Simulation summary

KH3As4O12 (P1) / r²SCAN shifted to the HSE06 gap / energy at which direct absorption first reaches 1 per micrometre: 5.41 eV / calculated absorption onset relative to the band gap: 0.24 eV / energy at which direct absorption first reaches 10 per micrometre: 6.26 eV / direct-transition absorption coefficient α(589 nm): 0.00 per μm / ideal solar cell efficiency for a 0.5 μm thick absorber with direct absorption only: 0.0 %